{"formula": "rhombohedral InBiS₂", "sg": "R3̄m", "xc": "DFT (r2SCAN)", "unit-cell parameter a [Å]": 3.753, "cell length c [Å]": 25.35, "crystallographic density D_x [g/cm^3]": 6.250, "mean nearest-neighbour distance [Å]": 2.650}
{"formula": "trigonal SrCoPdO₆", "sg": "P312", "xc": "DFT (r2SCAN)", "unit-cell parameter a [Å]": 5.024, "cell length c [Å]": 5.375, "crystallographic density D_x [g/cm^3]": 4.933, "mean nearest-neighbour distance [Å]": 1.921}
{"formula": "tetragonal LaCuTa₂O₇Cl", "sg": "P4/mmm", "xc": "DFT (r2SCAN)", "unit-cell parameter a [Å]": 3.872, "cell length c [Å]": 11.77, "crystallographic density D_x [g/cm^3]": 6.702, "mean nearest-neighbour distance [Å]": 2.049}
{"formula": "monoclinic TaMo₆Cr", "sg": "C2/m", "case": "ordered, space group Cmmm", "xc": "DFT (r2SCAN)", "unit-cell parameter a [Å]": 6.269, "cell length b [Å]": 8.879, "cell length c [Å]": 4.431, "crystallographic density D_x [g/cm^3]": 10.89, "mean nearest-neighbour distance [Å]": 2.697}